Simulation summary

At the DFT (r2SCAN) level, BeNi4Si (P4mm) shows an incompressibility of 219 GPa.

At the DFT (r2SCAN) level, Hf7ScB8C4 (R3m) shows an incompressibility of 238 GPa.

At the DFT (r2SCAN) level, dicobalt arsenide (Co2As) (Amm2) shows an incompressibility of 171 GPa.

According to r²SCAN+U, TiYO3 (P2_1) has an incompressibility of 146 GPa. As measured, TiYO3 (GdFeO3-type perovskite, Pnma) has a bulk modulus of 163 GPa (isothermal, from high-pressure compression).

According to DFT (r2SCAN), Al2ZnKP3 (Ama2) has an incompressibility of 65 GPa.

According to DFT (r2SCAN), trirutile-type magnesium bismuthate has an incompressibility of 142 GPa.

At the DFT (PBEsol) level, Re2Ba2O9 (P2_12_12_1) shows an incompressibility of 53 GPa.

According to r²SCAN+U, Cu2BaO2 (I4_1/amd) has an incompressibility of 76 GPa.

According to DFT (r2SCAN), InNi2Pa2 (P4/mbm) has an incompressibility of 133 GPa.

According to DFT (r2SCAN), Ti4Zn3N7 (R3) has an incompressibility of 174 GPa.

At the DFT (r2SCAN) level, RuRb4F6 (R-3c) shows an incompressibility of 33 GPa.

According to DFT (r2SCAN), AlCuDy (P-62m) has an incompressibility of 90 GPa.